Simulation summary

At the HSE06 on r2SCAN geometries level, ZnO (P63mc) with B on 6.25% of the Zn sites (2.6×10²¹ cm⁻³) (periodic array of neutral dopants, at the undoped r2SCAN lattice, no spin-orbit coupling) (remark: not checked against measurements; the Fermi level is uncertain) shows a Fermi energy measured from the bottom of the conduction band of 1.615 eV.
According to TASK, missing O atom with 2 Cl atoms added, near the boundary of amorphous SiO2 on amorphous InGaZnO4 (in the amorphous InGaZnO4, 0.8 Å away from interface 1) (remark: one site in one model; a metastable level in HSE06; includes a wider rearrangement of the stack; the same calculation in HSE06 missed its lab check) has a Fermi level above the amorphous InGaZnO4 VBM at which charge states +1 and 0 have equal formation energy of 0.27 eV.